According to r2SCAN meta-GGA, RuFeScSi2 (I-4m2) has an average net Bader charge per Sc atom of 1.63 e, an average net Bader charge per Fe atom of 0.13 e, an average net Bader charge per Ru atom of -1.18 e and an average net Bader charge per Si atom of -0.29 e.
At the r2SCAN meta-GGA level, Zr2Hf (Cmcm) shows a Hf-site Vzz of 9.64 ×10²¹ V/m², an EFG asymmetry (Hf) of 0.13, a magnitude of the Hf quadrupole coupling constant of 786 MHz and a Hf NQR frequency ν_NQR (highest line) of 168 MHz.
According to r2SCAN + SOC, Pd6NiV2 (Fmmm) has a magneto-crystalline anisotropy energy density K_MCA of 0.084 MJ/m³, a MCA energy of 0.033 meV per magnetic atom, an anisotropy field Ba of 0.86 T, a hardness parameter κ of 1.32, a theoretical limit of the magnetic energy product (BH)_max of 12 kJ/m³ and a magnetic polarization J (spin only) of 0.25 T.
At the r2SCAN meta-GGA level, Sc4Mg3Rh (P4/mmm) shows an unscreened plasma frequency of 3.63 eV, a square root of the mean-square Fermi velocity of 3.70 ×10⁵ m/s, a product of resistivity and mean free path of 15.1 ×10⁻¹⁶ Ω m², a plasma frequency along the direction where it is lowest of 3.35 eV, a maximum plasma energy ħω_p of 3.76 eV and a best-axis ρλ of 14.7 ×10⁻¹⁶ Ω m².